Within r²SCAN, a Zn atom (bonded to 4 O; 2.44 Å from the defect) at interstitial H (charge -1; as a hydroxyl; nearest metals Zn at 2.3 Å, In at 2.4 Å, Zn at 2.4 Å, Zn at 2.5 Å and Zn at 2.8 Å) in a-InGaZnO$_4$ (remark: such values missed their lab check; a learned potential made the glass; it may ionize in a larger cell; metals trap two of the electrons, and in HSE06 such forms are almost never as stable as charge +1; includes a lasting rearrangement of the glass) is found to have a ⁶⁷Zn NQCC (C_Q) of 23.3 MHz and an electric-field-gradient (EFG) asymmetry η of 0.47.